Calculations on Cu₂V (P6/mmm, no. 191) with SevenNet-0 (machine-learned potential) yield a ΔE_f of 0.1 eV atom⁻¹.